Simulation summary

r²SCAN+rVV10 gives LiAgAl2Sn2Se8 in Imm2 (+1.5% uniaxial strain along [001], other dimensions held) a strain energy per atom of 1.235 meV atom⁻¹ and a uniaxial tensile stress (negative in compression) of 1.149 GPa.
DFT (PBEsol) predicts that triclinic NaSbV₄O₁₂ in P1̄, #2 (+3% (001) biaxial strain) has a strain energy per atom of 3.919 meV atom⁻¹ and a mean in-plane stress σ∥ (positive = tensile) of 1.615 GPa.
HSE06 hybrid DFT gives orthorhombic InSb in Pmna, #53 (+3% [001] uniaxial strain, lateral dimensions fixed) (remark: doubtful) a strain energy per atom of 8.352 meV atom⁻¹.
MACE-MPA-0 (machine-learned potential) predicts that orthorhombic BaAu₂AlGa in Pmm2, #25 (under +3.6% shear between [010] and [001]) has a strain energy per atom of 2.646 meV atom⁻¹ and a shear stress of 0.999 GPa.
MACE-MPA-0 (machine-learned potential) predicts that A-type Gd₂O₃ (+1.5% (101̄0) biaxial strain) has a strain energy per atom of 1.873 meV atom⁻¹ and a mean in-plane stress σ∥ (positive = tensile) of 1.417 GPa.
MACE-MPA-0 (machine-learned potential) gives TlI-type SnS (-1% (010) biaxial strain) a strain energy per atom of 1.449 meV atom⁻¹ and a mean in-plane stress σ∥ (positive = tensile) of -0.911 GPa.
DFT (PBEsol) gives tetragonal HgTa₂O₆ in P4₂/mnm, #136 ((001) plane strained biaxially by +3%, remaining dimensions unchanged) a strain energy per atom of 24.42 meV atom⁻¹ and a mean in-plane stress σ∥ (positive = tensile) of 10.17 GPa.
Stillinger-Weber (force field) gives rhombohedral HgZnSSe in R3m, #160 (-1.5% (0001) biaxial strain) a strain energy per atom of 3.553 meV atom⁻¹ and a mean in-plane stress σ∥ (positive = tensile) of -1.570 GPa.
DFT (PBEsol) predicts that chalcopyrite CuBS₂ (under +3.38% shear between [110] and [001]) has a strain energy per atom of 4.201 meV atom⁻¹ and a shear stress of 2.896 GPa.
r2SCAN meta-GGA predicts that trigonal Ir₃CuAl₆ in P3m1, #156 ((0001) plane strained biaxially by +2%, remaining dimensions unchanged) (remark: doubtful) has a strain energy per atom of 13.68 meV atom⁻¹.
MACE-MPA-0 (machine-learned potential) predicts that MgMnCoPt in P-42m (+1% biaxial strain in the (100) plane) has a strain energy per atom of 0.609 meV atom⁻¹ and a mean in-plane stress σ∥ (positive = tensile) of 0.746 GPa.
DFT (PBEsol) gives stannite Cu₂ZnGeSe₄ (+2% (100) biaxial strain) a strain energy per atom of 4.126 meV atom⁻¹ and a mean in-plane stress σ∥ (positive = tensile) of 1.528 GPa.
SevenNet-l3i5 (machine-learned potential) predicts that NiPtTe10 in C2/m (+1% biaxial strain in the (001) plane) has a strain energy per atom of 0.774 meV atom⁻¹ and a mean in-plane stress σ∥ (positive = tensile) of 0.428 GPa.
r2SCAN meta-GGA predicts that CsCuBr3 in I4/mmm (+1.6% uniaxial strain along [001]) has a strain energy per atom of 0.527 meV atom⁻¹ and a uniaxial tensile stress (negative in compression) of 0.372 GPa.
DFT-LDA gives orthorhombic Si₂GeSn in Pmm2, #25 ((001) plane strained biaxially by +4.5%, remaining dimensions unchanged) a strain energy per atom of 44.85 meV atom⁻¹ and a mean in-plane stress σ∥ (positive = tensile) of 6.118 GPa.
DFT (PBEsol) predicts that perovskite RbCaH₃ ((001) plane strained biaxially by +2.4%, remaining dimensions unchanged) has a strain energy per atom of 3.651 meV atom⁻¹ and a mean in-plane stress σ∥ (positive = tensile) of 1.427 GPa.
r2SCAN meta-GGA gives hcp Mg in P63/mmc (+2% biaxial strain in the (0001) plane) (remark: doubtful: the k-mesh, or the interpolation on it, may be too coarse) a strain energy per atom of 4.761 meV atom⁻¹ and a mean in-plane stress σ∥ (positive = tensile) of 1.773 GPa.
r2SCAN meta-GGA predicts that PbCdSTe in R3m (+3% biaxial strain in the (0001) plane, other dimensions held) has a strain energy per atom of 17.47 meV atom⁻¹ and a mean in-plane stress σ∥ (positive = tensile) of 3.362 GPa.
PET-OMAD-S+D3(BJ) (machine-learned potential) gives rhombohedral HfTeHI in R3m, #160 (under +6.75% shear between [11̄00] and [0001]) a strain energy per atom of 7.864 meV atom⁻¹ and a shear stress of 1.871 GPa.
PET-OMat-S (machine-learned potential) predicts that monoclinic Zr₄HfTaMo₂C₈ in C2/m, #12 ((001) plane strained biaxially by +2%, remaining dimensions unchanged) has a strain energy per atom of 17.46 meV atom⁻¹ and a mean in-plane stress σ∥ (positive = tensile) of 11.33 GPa.
PET-MAD-S 1.6 (machine-learned potential) gives monoclinic In₂Al₂BP₅ in Cm, #8 (-1.2% (010) biaxial strain) a strain energy per atom of 3.381 meV atom⁻¹ and a mean in-plane stress σ∥ (positive = tensile) of -2.244 GPa.
MACE-MPA-0 (machine-learned potential) gives RbY2TlSe4 in P-6m2 (+1% biaxial strain in the (11-20) plane) a strain energy per atom of 1.358 meV atom⁻¹ and a mean in-plane stress σ∥ (positive = tensile) of 0.702 GPa.
DFT (PBEsol) gives Zr3NiO in Cmcm (+2.25% biaxial strain in the (010) plane) a strain energy per atom of 13.77 meV atom⁻¹ and a mean in-plane stress σ∥ (positive = tensile) of 6.162 GPa.
DFT (PBEsol) gives orthorhombic Ge₂Si₃ in Imma, #74 (+1% (010) biaxial strain) a strain energy per atom of 2.354 meV atom⁻¹ and a mean in-plane stress σ∥ (positive = tensile) of 1.845 GPa.